First-principles data

When the gas-phase reaction GeCl3(NHEt) → GeCl3(NH2) + C2H4 is calculated with ωB97M-V//PBE0-D3(BJ) (remark: not checked against measurements), the molar enthalpy of reaction, Δ_rH_m, at 298 K is 70.8 kJ mol⁻¹, the ΔrG (298 K, 1 bar) is 23 kJ mol⁻¹, the ΔrG (500 K, 1 bar) is -12 kJ mol⁻¹ and the ΔrG (700 K, 1 bar) is -46 kJ mol⁻¹.
When the gas-phase abstraction Ru(cymene)(chd) + H → Ru(cyclo[C(C(CH3)2)CHCHC(CH3)CHCH])(chd) + H2 (chd: 1,3-cyclohexadiene, cymene: p-cymene) is calculated with PBE0-D3(BJ)//ωB97X-D3(BJ) (remark: the same calculation in ωB97M-V missed its lab check on transition metals' reaction enthalpies), the H(products) − H(reactants) at 298 K is -66.7 kJ mol⁻¹.
When the gas-phase proton-transfer reaction BF3 + HCl → BClF2 + HF is calculated with CCSD(T)//ωB97X-D3(BJ), the H(products) − H(reactants) at 298 K is 67.1 kJ mol⁻¹.
We ran r²SCAN-D4//PBE0-D3(BJ) on the gas-phase reaction Se(NHMe)2 → SeH(NHMe) + HN=CH2 (remark: not checked against measurements) and found that its molar enthalpy of reaction, Δ_rH_m, at 298 K is 76.2 kJ mol⁻¹.
We ran PW6B95-D3(BJ)//ωB97X-D3(BJ) on the gas-phase reaction RuO4 + Si(OH)2(OSiH3)2 → RuO3(OSi(OH)(OSiH3)2)(OH) (second reactant: a molecular model of a geminal silanol; surface modeled: silica) (remark: not checked against measurements; a species has a lower, rearranged form) and found that its H(products) − H(reactants) at 298 K is 95.8 kJ mol⁻¹.
When the gas-phase reaction Al(CH3CH(CH3)O)(CH3)2 + Si(OH)(OSiH3)3 → Al(CH3)2(OH) + Si(OSiH3)3(OCH(CH3)2) (second reactant: a molecular model of a lone silanol; surface modeled: silica) is calculated with r²SCAN-D4//ωB97X-D3(BJ) (remark: not checked against measurements), the H(products) − H(reactants) at 298 K is -7.3 kJ mol⁻¹.
When the gas-phase reaction HfCp2Cl2 + SiH3NHSiH3 → Hf(N(SiH3)2)CpCl2 + CpH (second reactant: a molecular model of an imide bridge; surface modeled: silicon nitride) is calculated with PW6B95-D3(BJ)//ωB97X-D3(BJ) (remark: not checked against measurements), the H(products) − H(reactants) at 298 K is 57.6 kJ mol⁻¹.
We ran PBE0-D3(BJ) on the gas-phase reaction ReF6 + H2O → ReF5(OH) + HF (remark: not checked against measurements; spin-orbit coupling is treated only roughly) and found that its molar enthalpy of reaction, Δ_rH_m, at 298 K is -1.9 kJ mol⁻¹ and its reaction entropy ΔSr (298 K, 1 bar) is 5 J/(mol K).
When the gas-phase reaction cyclo[C(CH2CH3)(SiH3)CHCHCHCH] → cyclo[C(SiH3)CHCHCHCH] + C2H5 is calculated with r²SCAN+rVV10//PBE0-D3(BJ), the 298 K enthalpy of reaction is 264.9 kJ mol⁻¹.
When gas-phase ligand exchange between MoCl5 and AlI3 to form MoCl4I and AlClI2 is calculated with r²SCAN-D4//ωB97X-D3(BJ) (remark: not checked against measurements), the H(products) − H(reactants) at 298 K is -20.7 kJ mol⁻¹.
When the gas-phase reaction Ru(C6H6)(chd) → Ru(C6H6) + chd (chd: 1,3-cyclohexadiene) is calculated with r²SCAN-D4//PBE0-D3(BJ) (remark: not checked against measurements), the 298 K enthalpy of reaction is 357.1 kJ mol⁻¹.
When the gas-phase reaction SiH3(SMe) → SiH2 + MeSH is calculated with CCSD(T)//PBE0-D3(BJ) (remark: not checked against measurements), the molar enthalpy of reaction, Δ_rH_m, at 298 K is 274.4 kJ mol⁻¹.
We ran PBE0-D3(BJ)//ωB97X-D3(BJ) on the oxidative addition (OA) of gaseous HI to gaseous Ir(acac)(CO)2 giving gaseous IrH(acac)I(CO)2 (acac: acetylacetonate) (remark: the same calculation in ωB97M-V missed its lab check on transition metals' reaction enthalpies; the path may end in a higher isomer of the product) and found that its H(products) − H(reactants) at 298 K is -76.1 kJ mol⁻¹.
When the gas-phase reaction Al(CH2CHCH2)(CH3)2 → Al(CH3) + CH3CH2CHCH2 is calculated with RPBE//PBE0-D3(BJ) (remark: not checked against measurements), the 298 K enthalpy of reaction is 142.4 kJ mol⁻¹.
When the gas-phase protolysis CuCl + CH3CH(CH3)OH → Cu(CH3CH(CH3)O) + HCl is calculated with PBE0-D3(BJ)//ωB97X-D3(BJ) (remark: the same calculation in ωB97M-V missed its lab check on transition metals' reaction enthalpies), the H(products) − H(reactants) at 298 K is 120.2 kJ mol⁻¹.
When the gas-phase proton-transfer reaction SiH(CH3)3 + N2H4 → SiH(CH3)2(NHNH2) + CH4 is calculated with PBE0-D3(BJ)//ωB97X-D3(BJ), the H(products) − H(reactants) at 298 K is -54.9 kJ mol⁻¹.